Calculated properties

Crystal, System, Functional, Remark, Gibbs energy of the reactant complex relative to the separated reactants (25 °C) [kJ/mol], "Gibbs energy of the first transition state relative to the separated reactants (Si-F forms, 25 °C) [kJ/mol]", "Gibbs energy of the first intermediate relative to the separated reactants (adduct, 25 °C) [kJ/mol]", "Gibbs energy of the second transition state relative to the separated reactants (2 H transfers, 25 °C) [kJ/mol]", "Gibbs energy of the second intermediate relative to the separated reactants (adduct, 25 °C) [kJ/mol]", "Gibbs energy of the third transition state relative to the separated reactants (Si-N breaks, 25 °C) [kJ/mol]"
rupture of the Si–N linkage upon HF₂⁻ attack on Si(OH)₃–NHSiH₃ (a molecular model of silicon nitride) in aqueous media, "with 2 extra explicit water molecules and 1 M etchant, via an associative route", DLPNO-CCSD(T)/CBS//B3LYP-D4 plus ωB97M-V/SMD solvation, this method missed its lab check, 7.3, 44.3, 24.2, 60.8, 7.1, 14.0